DFT results

4H-SiC in P63mc, P on Si's site next to interstitial C, 4H polytype, charge 0, spin 1/2, on the hexagonal site of Si, about Cs symmetry, nucleus: C with 4 Si at 1.85 to 1.91 Å, 2.67 Å from the atom with the most spin, mean of 2 alike by DD-PBE0 on HSE06 geometries → A_iso(¹³C) 20.4 MHz, ¹³C anisotropic hyperfine parameter b (A∥ = a + 2b) 2.38 MHz, Voronoi atomic spin population ρ 0.022 electrons
C in Fd-3m, interstitial N, charge 0, spin 1/2, about C2v symmetry, nucleus: C with 4 C at 1.52 to 1.55 Å, 2.47 Å from the atom with the most spin, mean of 2 alike by HSE06 → A_iso(¹³C) 10.1 MHz, ¹³C anisotropic hyperfine parameter b (A∥ = a + 2b) 1.15 MHz, Voronoi atomic spin population ρ 0.002 electrons, Ns↑ − Ns↓ in the atom's PAW sphere 0.001 electrons